First-principles data

Compound; Symmetry; Case; Theory; Remark; E_f [eV]
hexagonal scandium monoselenide; No. 194; neutral interstitial boron (B_i), 36-atom cell, Sc-rich growth conditions; LDA; doubtful: it includes the strain energy of another functional's geometry; 2.75